Calculated properties

compound	theory	remark	reaction energy from total electronic energies [eV]	free energy of reaction, ΔG_r, at 200 °C and a partial pressure of 1 bar for each gas [eV]	free energy of reaction, ΔG_r, at 300 °C and a partial pressure of 1 bar for each gas [eV]	free energy of reaction, ΔG_r, at 400 °C and a partial pressure of 1 bar for each gas [eV]
reaction NiCp2(g) + 10 NH3(g) → Ni(s) + 10 HCN(g) + 15 H2(g)	rev-vdW-DF2	this method missed its lab check, putting depositions too far uphill	19.19	6.79	4.93	3.03